According to DFT-PBEsol, the point defect Y_Ni in cubic nickel disilicide in No. 225 (remark: not checked against measurements) has an Ω_rel of 20.6 Å³, a dE_f/dε for biaxial strain in the (001) plane, tension positive of -118 meV/% and a strain derivative of the defect formation energy under uniaxial tension along [100] of -34 meV/%. According to binary-encounter-Bethe (BEB) theory on Hartree-Fock orbitals with an ωB97M-V threshold, gaseous In(OAc) (name: (acetato)indium) (remark: not checked against measurements) has a peak electron-impact total ionization cross section (TICS) of 10.8 Å² and an E(σ_max) for electron-impact ionization of 86 eV. At the r²SCAN-D4//ωB97X-D3(BJ) level, electron-attachment-induced OH loss from gas-phase InH(OH) giving InH⁻ (remark: not checked against measurements) shows a thermodynamic energy threshold E_thr at 0 K of 2.11 eV. At the transition-state theory on rev-vdW-DF2//r²SCAN+rVV10 level, the reaction O-H* + InMe3 → O-InMe2* + CH4 (first ligand exchange) on hydroxyl-covered α-Al2O3(0001) surface bearing 15.3 bridging OH groups nm⁻² (1.37 nm² supercell) (remark: r2SCAN+rVV10 missed its lab check on barriers) shows a log10 of the number of barrier crossings per second per free site from the gas at 1 Torr, 100 °C of 0.1, a log10 of the number of barrier crossings per second per free site from the gas at 1 Torr, 200 °C of -0.2, a log10 of the number of barrier crossings per second per free site from the gas at 1 Torr, 300 °C of -0.3, a log10 of the number of barrier crossings per second per free site from the gas at 1 Torr, 400 °C of -0.3, a log10 k (s⁻¹) for barrier crossing from the adsorbed state, 100 °C of 0.8 and a log10 k (s⁻¹) for barrier crossing from the adsorbed state, 200 °C of 3.3. At the HSE06 on r²SCAN geometries level, an In atom (bonded to 6 O at 2.11 to 2.32 Å) in amorphous In-Ga oxide (In:Ga = 3:1) (defect-free, quenched sample 4) (remark: such values missed their lab check, which had only other elements; a learned potential made the glass) shows a nuclear quadrupole interaction constant C_Q(¹¹⁵In) of 120 MHz. According to r²SCAN+rVV10, HNMe2 adsorbed on aminated monoclinic HfO2(001), with 3.8 bridging NH2 and 3.8 bridging OH per nm² (molecular adsorbate, areal density 0.95 nm⁻²) (remark: the surface is metastable, as it has a lower form) has a q_ads (Bader, net) of 0.04 e and a ΔE_vac on adsorption of -0.52 eV. According to CCSD(T)//ωB97X-D3(BJ), the gas-phase dissociative ionization e⁻ + GeHMe → GeH + CH3⁺ + 2 e⁻ (remark: not checked against measurements) has a thermodynamic energy threshold E_thr at 0 K of 12.49 eV. At the r²SCAN+rVV10 level, K on In's site in zinc-blende InP in F-43m shows a potassium Bader net charge at a total defect charge of 0 of 0.76 e and a potassium Bader net charge at a total defect charge of -2 of 0.72 e. According to transition-state theory on optB88-vdW//r²SCAN+rVV10, 1,2,4-triazole adsorbed on amorphous Si3N4 with 4.3 NH2 and 4.3 NH per 100 Å² of surface (A = 1.16 nm², P = 10 Pa) (remark: not checked against measurements; one patch of a glass that a learned potential made; the slab has a lower form) has a log₁₀ of the equilibrium fractional surface coverage of the undissociated molecule at 250 °C, reactions excluded of -2.8. At the RPBE level, interstitial C at the Σ9 (114)[1-10] symmetric tilt grain boundary in bcc W (one C atom per 0.21 nm² of boundary, pulled along its normal at 0 K with the lateral lattice held, 34-site bicrystal 4.5 Å across at its narrowest with boundaries 13 Å apart) (remark: not checked against measurements) shows a change in peak tensile stress relative to the pristine grain boundary of 21.6 %. According to DFT-PBEsol, copper atoms randomly occupying aluminum lattice sites in monoclinic CuAl in No. 12 (3.0 defects per 100 lattice sites, i.e. 6% of the Al sublattice) has a root-mean-square displacement of atoms from their ideal lattice positions of 0.06 Å and a largest principal strain against the perfect crystal at equal volume (in any cell, uncertain by up to 2 points) of 0.8 %. According to LAK, CsCl-type HfOs (structure optimized with r2SCAN) has a ρ₀λ figure of merit in the constant-mean-free-path approximation of 36.1 ×10⁻¹⁶ Ω m². According to harmonic transition-state theory on optB88-vdW//rev-vdW-DF2, the CHOH* → COH* + H* step on the Ni-terminated δ-Ni2Si(100) slab (axes b < a < c) (remark: the same calculation in rev-vdW-DF2 missed its lab check on barriers) has a log10 k_fwd (s⁻¹) at 200 °C of 5.6, a log10 k_fwd (s⁻¹) at 300 °C of 7.0, a log10 k_fwd (s⁻¹) at 400 °C of 8.0 and a log10(k_rev/s⁻¹) at 300 °C, per site at unit coverages of 9.5. At the DFT-r2SCAN level, a Si dangling bond (backed by three O) with added H near the interface of SiO2 on Si(111) (4.8 Å into the a-SiO2 from interface 2) (remark: one site in one model; a lower structure may be missing; the same calculation in HSE06 missed its lab check) shows a passivation reaction energy referenced to molecular H2 (E_F at Si mid-gap, negative = exothermic) of -1.95 eV. According to LAK + a wind-force scattering model, the hop of a single Sn impurity into an adjacent Ir vacancy in cubic iridium in No. 225 (d = 2.72 Å, Δ(x, y, z) = (0, 0.5, 0.5) in fractional coordinates) (remark: the same calculation in r2SCAN missed its lab check; its sign is often wrong in transition metals) has an electromigration wind-force coefficient K, Z*_wind × ρ, with j parallel to the jump vector (negative = force in the direction of electron flow) of 66 micro-ohm cm. According to PBEsol ΔSCF on r²SCAN+rVV10 geometries, an S atom (in FS; bonded to F, and to Si of the surface) of reacted SF4 (split into FS (on Si) and 3 × F (on Si)) on bare Si(100), with buckled dimers (p(2×2)) (coverage 0.85 per nm²) (remark: its lab check passed, but had no case like this; other products may be lower; less sure, as electrons probably drifted into a level that the hole pulls down) has a S 2p3/2 core-level binding energy (CLBE, from the surface's pre-adsorption vacuum level, aligned to one measured peak) of 168.02 eV.